Calculated properties

Calculations on a 2D slab of Ga<sub>2</sub>SeS with revTPSS (remark: doubtful) yield a directionally averaged hole effective mass (harmonic mean) of 3.972 m_e.

Calculations on GeSi9 in R3m with DFT (LDA) yield a V/N of 20.0 Å3/atom.

Calculations on C14 Laves phase NbFe<sub>2</sub> in P6<sub>3</sub>/mmc (spin polarisation off) with DFT-PBE yield a DOS within ~0.4 eV of E<sub>F</sub> of 1.504 states/eV per atom and an energy difference E − E(FM start) of 19.17 meV per Fe atom.

With CHGNet 0.3.0 (machine-learned potential), we obtain for Ga2AlP3 in P3m1 (-1% biaxial strain in the (0001) plane) a strain energy of 1.320 meV atom⁻¹ and an average in-plane stress (tensile positive) of -0.972 GPa.

Calculations on Zr<sub>2</sub>CN in P4/mmm (+0.75% uniaxial strain parallel to [100]) with DFT-PBEsol yield a DOS(E<sub>F</sub>) of 0.242 states/eV per atom, an average electron speed at the Fermi level of 8.000 10⁵ m/s, a strain energy of 0.881 meV atom⁻¹ and a uniaxial stress σ (positive in tension) of 3.088 GPa.

With PBE+U, we obtain for Mn<sub>2</sub>VCr<sub>3</sub>O<sub>8</sub> in C2/m a magnetic moment per atom of 0.07 μB per atom.

Calculations on SnSiGe2 in I-42d (+1% uniaxial strain along [001]) with GFN1-xTB (tight binding) yield a V/N of 25.3 Å3/atom.

Calculations on CaYAl8 in Cmmm (+2.4% uniaxial strain along [010]) with DFT (LDA) yield a V/N of 19.7 Å3/atom.

Calculations on RhCd<sub>2</sub> in P4/mmm with DFT-PBE yield a DOS within ~0.2 eV of E<sub>F</sub> of 0.350 states/eV per atom and an average electron speed at the Fermi level of 7.552 10⁵ m/s.

With PET-OMat-S (machine-learned potential), we obtain for Al<sub>2</sub>AsSb in P3m1 (under biaxial strain of -3% in the (0001) plane, other dimensions fixed) a wavenumber of the lowest-lying optical phonon at the Brillouin zone centre (negative if imaginary) of 50.43 1/cm.

With DFT-PBEsol, we obtain for a sheet of In4AlGaSe6 a lattice parameter a of 3.895 Å, a b of 20.30 Å, an average distance from each atom to its closest neighbor of 2.533 Å and a thickness t measured between outermost atomic centres of 5.382 Å.

Calculations on a sheet of TiPtS2Se2 (on the lattice of SnPtS2Se2) with WC (remark: doubtful) yield an IP of 5.78 eV.

With DFT-PBE, we obtain for Nb<sub>2</sub>Ta<sub>3</sub>Ru<sub>3</sub> in R-3m (at 3 GPa) a V/N of 16.6 Å3/atom.

With MACE-MPA-0 (machine-learned potential), we obtain for Co<sub>6</sub>ZrSiGe<sub>5</sub> in P6mm (at 5 GPa) a V/N of 12.8 Å3/atom.

With HSE06@PBE, we obtain for silicon(IV) oxide in Ima2 a calculated electronic band gap of 7.41 eV. When SiO2 (amorphous, fused silica) is measured, the band gap is 9.0 eV (298 K).

Calculations on BaLaGaO<sub>4</sub> in I4mm (-3% uniaxial strain parallel to [001]) with DFT-PBE (remark: without LO-TO splitting) yield a maximum zone-center phonon frequency (no LO-TO splitting) of 530 1/cm.

With rev-vdW-DF2, we obtain for W2NCl8 in P-1 (+2% biaxial strain in the (001) plane, other dimensions held) (remark: doubtful) a DOS within ~0.4 eV of E<sub>F</sub> of 0.427 states/eV per atom.

Calculations on TiLaO<sub>3</sub> in R-3 with DFT-PBE yield a DOS within ~0.2 eV of E<sub>F</sub> of 0.418 states/eV per atom, a spin polarization ratio near the Fermi energy of 97.59 % and a maximum atom-resolved spin moment of 0.600 Bohr magnetons. In experiments on TiLaO3 (orthorhombic distorted perovskite, Pnma), the ordered moment is 0.45 μB (for Ti).

With DFT-HSE06, we obtain for rutile vanadium(IV) oxide a maximum atom-resolved spin moment of 1.023 Bohr magnetons.

With DFT-PBEsol, we obtain for TaHfN in P31m a calculated electronic band gap of 0.00 eV.

Calculations on Cd<sub>2</sub>OS in P3m1 ((0001) plane strained biaxially by +1.2%) with DFT-PBEsol yield a calculated electronic band gap of 0.00 eV.

Calculations on B3Al2Sb5 in C2 with DFT-r2SCAN yield a density of 5.174 g/cm³, an average distance from each atom to its closest neighbor of 2.376 Å, a lattice parameter a of 12.41 Å, a b of 5.657 Å, a lattice parameter c of 8.825 Å and a conventional unit-cell parameter β of 133.9 deg.

With DFT-PBEsol, we obtain for Ce2HfO6 in Immm (+3% uniaxial strain along [100]) a directionally averaged hole effective mass (harmonic mean) of 1.569 m_e, a strain energy of 6.410 meV atom⁻¹ and a uniaxial stress σ (positive in tension) of 5.729 GPa.

With MACE-MPA-0 (machine-learned potential), we obtain for RuHfSr₃O₇ in I4mm a modulus of rigidity (Hill average) of 66.15 GPa, a Young's modulus E in the Hill approximation of 170.7 GPa, a single-crystal elastic constant C11 of 240.7 GPa, a single-crystal elastic constant C12 of 70.82 GPa, a single-crystal elastic constant C13 of 90.51 GPa and a single-crystal elastic constant C33 of 237.4 GPa.